Simulation summary

At the PBEsol level, Sc₂Ni₃SnGe (Pm, no. 6) shows a theoretical band-gap energy of 0.00 eV. According to BEEF-vdW, Si incorporated on the Ti sublattice in Ti₃Sn (Pm3̄m, no. 221) (substitution level 1/24) has a substitution energy of -0.31 eV. At the PBEsol level, a neutral Ta vacancy (15-fold site) in Ta4Co3 (P6/mmm) (28-atom cell, Co-rich) shows a defect formation energy of 3.40 eV. At the DD-RSH-CAM level, SrCaAuO2Cl (P2/m) shows a theoretical band-gap energy of 5.30 eV. According to HSE06, MgBeZnTe₃ (P3m1, no. 156) has a unit cell dimension a of 4.276 Å, a unit-cell parameter c of 10.69 Å, a calculated density of 4.725 g/cc, a mean nearest-neighbor separation of 2.576 Å and a shortest interatomic distance of 2.434 Å. According to PET-MAD-S 1.6 (machine-learned potential), a neutral vacancy on the La sublattice in BaLaBi (I4/mmm, no. 139) (30-atom supercell, referenced to the pure elements) has a defect formation energy of 0.69 eV. At the HSE06 level, ScPt₃Ga₃ (R3̄, no. 148) (remark: doubtful: it includes the strain energy of another functional's geometry) shows a ΔEf of -0.98 eV/atom. At the r²SCAN level, TaWIr6 (P-6m2) shows a unit cell dimension a of 5.526 Å and a unit-cell parameter c of 4.421 Å. According to HISS, a (110)-oriented KNaPdSe₂ surface (Cmc2₁, no. 36) (slab thickness = 7.1 Å) has a theoretical band-gap energy of 1.43 eV. According to HISS, a neutral vacancy on the Ge sublattice in HfGe₃Si₂N₈ (R3m, no. 160) (28 atoms/cell) has a theoretical largest energy gap near the Fermi level of 3.048 eV and a theoretical HOMO-LUMO gap of 3.048 eV. According to PBEsol, Se substituting for S in a sheet of CoTeS (1 in 12) has a substitution energy of 0.12 eV. At the r²SCAN level, TaCo₃Al₂ (P4/mmm, no. 123) shows a unit cell dimension a of 2.786 Å, a unit-cell parameter c of 9.363 Å, a calculated density of 9.411 g/cc, a mean nearest-neighbor separation of 2.477 Å and an average distance between Co and its 8 nearest neighbours of 2.516 Å. At the r²SCAN level, a neutral vacancy on the Cu sublattice (site 3 of 3) in AgCu₂ (C2/m, no. 12) (36 atoms/cell) shows a density of states N(E) averaged over approximately EF ± 0.4 eV of 0.296 states/eV per atom. At the LDA level, Ga3Al2N3SbAs (Cm) (remark: doubtful) shows a density of states N(E) averaged over approximately EF ± 0.4 eV of 0.118 states/eV per atom. According to HISS, a (100)-oriented V₈Mo surface (I4/mmm, no. 139) (slab thickness = 13.4 Å) has a work function Φ of 3.53 eV. At the WC level, a neutral vacancy on the Sr sublattice in Sr₂ZnGa₄Al₃ (P4̄m2, no. 115) (30 atoms/cell) shows a density of states N(E) averaged over approximately EF ± 0.4 eV of 0.319 states/eV per atom. At the r²SCAN level, a (010)-oriented Mg₄La₂IrRh surface (Amm2, no. 38) (slab thickness = 8.3 Å) shows a work function Φ of 3.24 eV. According to HSE06, a (112̄0)-oriented Hf₂PdNi₃Al₂ surface (P3m1, no. 156) (slab thickness = 4.1 Å) (remark: doubtful: it includes the strain energy of another functional's geometry) has a surface energy γ of 2.04 J m⁻². At the PBEsol level, Ta₂MoFe (Fm3̄m, no. 225) shows a Poisson's ratio νH in the Hill approximation of 0.298, a polycrystalline longitudinal sound velocity of 5.337 km s⁻¹, a polycrystalline transverse sound velocity of 2.862 km s⁻¹ and a Debye temperature from elastic constants of 385.2 K. At the r²SCAN level, a (112̄0)-oriented PtAu₃ surface (P6̄m2, no. 187) (slab thickness = 8.4 Å) (remark: doubtful) shows a density of states N(E) averaged over approximately EF ± 0.2 eV of 0.386 states/eV per atom. According to LDA, a (100)-oriented Ni₂AuIn surface (I4̄m2, no. 119) (slab thickness = 3.8 Å) (remark: doubtful: it includes the strain energy of another functional's geometry) has a surface energy γ of 1.88 J m⁻². According to LDA, a (110)-oriented AgSn surface (I4/m, no. 87) (slab thickness = 15.0 Å) has a density of states N(E) averaged over approximately EF ± 0.2 eV of 0.383 states/eV per atom. According to LDA, Sc incorporated on the Ta sublattice in TaFeAs (Pnma, no. 62) (substitution level 1/8) has a density of states N(E) averaged over approximately EF ± 0.4 eV of 0.631 states/eV per atom. According to HSE06, a (010) film of Tl2Se5 (about 12 Å thick) has an EA of 4.21 eV.